First-principles data

Task: estimate the r2SCAN on r2SCAN+rVV10 geometries result for the adsorbed product of the step O-SiMe3* + [AlMe2(OiPr)]2 → O-Al2Me3(OiPr)2* + SiMe4 (earlier: SiMe3(NMe2) binds at O-H and loses NMe2 as HNMe2) on (101) surface of α-cristobalite SiO2 with a single-silanol density of 4.9 nm⁻² (coverage = 0.61/nm2) (remark: the product may have lower forms).
Answer: adsorption-induced vacuum level shift ΔE_vac (relative to the surface without adsorbate) -0.39 eV

Task: estimate the r2SCAN on r2SCAN+rVV10 geometries result for intact adsorbed NMe3 on amorphous HfO2 with 6.7 OH per nm² (coverage 0.84 per nm²) (remark: one small patch, and a learned potential made the glass).
Answer: adsorption-induced vacuum level shift ΔE_vac (relative to the surface without adsorbate) -0.39 eV

Task: estimate the r2SCAN on r2SCAN+rVV10 geometries result for intact adsorbed dicobalt hexacarbonyl tert-butylacetylene on clean surface of InGaZnO4 in the amorphous phase (coverage = 0.86/nm2) (remark: one small patch, and a learned potential made the glass).
Answer: adsorption-induced vacuum level shift ΔE_vac (relative to the surface without adsorbate) -0.52 eV

Q: What does r2SCAN on r2SCAN+rVV10 geometries give for the adsorbed product of the step O-H* + Hf(MeCp)2Me(OMe) → O-Hf(MeCp)2(OMe)* + CH4 on hydroxylated (0001) surface of α-Al2O3 with a bridging OH density of 15.3 nm⁻² (coverage = 0.73/nm2) (remark: the product may have lower forms)?
A: The adsorption-induced vacuum level shift ΔE_vac (relative to the surface without adsorbate) is 0.97 eV.

Task: estimate the r2SCAN on r2SCAN+rVV10 geometries result for reacted AlMe2(OiPr) (turned into C5H13AlFO (with F from the slab, on Si)) on Si(100)-(2×1), with one F on each dimer atom (coverage 0.85 per nm²) (remark: other products may be lower).
Answer: adsorption-induced vacuum level shift ΔE_vac (relative to the surface without adsorbate) -0.97 eV

Q: What does r2SCAN on r2SCAN+rVV10 geometries give for the adsorbed product of the step N-H* + Hf(OtBu)4 → N-Hf(OtBu)3* + tBuOH on (0001) face of beta-Si3N4 bearing 6.0 NH2 and 6.0 NH species per square nanometre (coverage = 0.67/nm2) (remark: the product may have lower forms)?
A: The adsorption-induced vacuum level shift ΔE_vac (relative to the surface without adsorbate) is 0.22 eV.